Simulation summary

compound & case & theory & remark & result \\
\hline
interstitial Si near the interface of SiO2 on Si(001) (model 3) & d = 4.2 Å into a-SiO2 (interface 1), coordination 4 O for charge +2 and 3 O + 1 Si for charge 0 & r²SCAN & one site in one model; one charge is only metastable; the defect moves or rebonds away from this site; the same calculation in HSE06 missed its lab check & ε(+2/+1) − E_VBM, Si -1.12 eV; ε(+1/0) − E_VBM, Si -0.09 eV \\
O vacancy with 2 N in place of 2 O beside it near the interface of HfO2 on Si(001) & 0.3 Å deep in a-HfO2 from interface 1 (top (001) surface of Si) & HSE & one site in one model; a metastable level; includes a wider rearrangement of the stack; its rebonding leaves an atom further out short of a bond; this method missed its lab check & ε(-1/-2) − E_VBM, Si 0.89 eV \\